Computed values

Within PET-OMat-S+D3(BJ) (machine-learned potential), the KCl(110) surface (d_slab = 11.0 Å) is found to have a surface energy per unit area of 0.37 J m-2. When KCl (Fm-3m) is measured, the mean surface energy is 0.11 J/m² (298 K). Within MACE-MPA-0 (machine-learned potential), the (11-20) surface of VSiC2 [P3m1] (6.2 Å film) is found to have a surface energy per unit area of 2.10 J m-2. The (100) surface of Ag2Se [Cmcm] (4.6 Å film) was studied in SevenNet-0 (machine-learned potential), where its surface energy per unit area equals 0.20 J m-2. Within SevenNet-l3i5 (machine-learned potential), the SrMgScCd(110) surface [P4mm] (d_slab = 5.2 Å) is found to have a surface energy per unit area of 0.40 J m-2. the PbSb2O6-type SrSb2O6(10-11) surface (d_slab = 14.0 Å) was studied in LDA (remark: doubtful: it includes the strain energy of another functional's geometry), where its surface energy per unit area equals 1.13 J m-2. the TiB(001) surface [Pnma] (d_slab = 6.8 Å) was studied in GGA-PBE (remark: doubtful: it includes the strain energy of another functional's geometry), where its surface energy per unit area equals 3.11 J m-2. the rutile-type VF2(001) surface (d_slab = 6.6 Å) was studied in LDA+U (remark: doubtful: it includes the strain energy of another functional's geometry), where its surface energy per unit area equals 1.40 J m-2. Within rigid-ion Morse (force field), the Mg4ZnO5(010) surface [Immm] (d_slab = 8.4 Å) is found to have a surface energy per unit area of 1.09 J m-2. The (11-20) surface of Pb3SSeTe [P3m1] (8.9 Å film) was studied in PET-MAD-S 1.6 (machine-learned potential), where its surface energy per unit area equals 0.26 J m-2. the Al3NPAs(010) surface [Imm2] (d_slab = 5.5 Å) was studied in GGA-PBEsol, where its surface energy per unit area equals 0.99 J m-2. the CuAl7(010) surface [Cmmm] (d_slab = 5.8 Å) was studied in MACE-MPA-0 (machine-learned potential), where its surface energy per unit area equals 0.84 J m-2. Within PET-OMAD-S (machine-learned potential), the AlMo(010) surface [Cmmm] (d_slab = 8.7 Å) is found to have a surface energy per unit area of 2.06 J m-2.